First-principles data

Q: What does PET-OMat-S (machine-learned potential) give for BeHg₂S₃ (Cmc2₁, No. 36)?
A: The bulk modulus B0 is 61 GPa.

Measurements on H4NI (8-coordinate, Pm-3m) find a bulk modulus of 18.8 GPa (8-coordinate polymorph).
Task: estimate the PET-MAD-S 1.6+D3(BJ) (machine-learned potential) result for H4NI (P4/nmm).
Answer: bulk modulus B0 15 GPa

Q: What does MACE-MPA-0 (machine-learned potential) give for Pt₃Ni₅ (P4/mmm, No. 123)?
A: The bulk modulus B0 is 219 GPa.

Q: What does PET-MAD-S 1.6 (machine-learned potential) give for CsMgInAs₂ (C2/m, No. 12)?
A: The bulk modulus B0 is 24 GPa.